Simulation summary

| Crystal | System | Functional | Length of the shortest bond between central Mo and ligand C [Å] | Largest Mo–C separation between centre and ligand [Å] | Centre-to-ligand Mo–O distance [Å] | C-Mo-C bond angle (min.) [deg] | ∠(C–Mo–C)_max [deg] | Minimum C-Mo-O angle [deg] |
|---|---|---|---|---|---|---|---|---|
| gaseous Mo(CO)5(thf) | name: pentacarbonyl(tetrahydrofuran)molybdenum | ωB97X-D3(BJ) | 1.963 | 2.051 | 2.282 | 88 | 177 | 91 |